First-principles data

## Zr2Ti2Fe2As3 (Imm2)
r2SCAN+rVV10 results
magnetization M: 0.48 μ_B/atom

## MnGe2O5 (#2)
r²SCAN results
remark: not the ground state
average volume per atom: 10.7 A^3/atom

## AgSrSb (#187), same cell size and shape as BaAgSb
HSE results
calculated lowest direct bandgap: 0.522 eV

## CuAg2S2 (#14), pressurized to 8 GPa
GGA-PBEsol results
lattice parameter a: 3.285 angstrom
b-axis length: 7.865 angstrom
c lattice constant: 6.065 angstrom
mass density: 7.368 g/cm³
average nearest-neighbor distance: 2.354 angstrom
shortest Cu–neighbor distance in the first coordination shell: 2.237 angstrom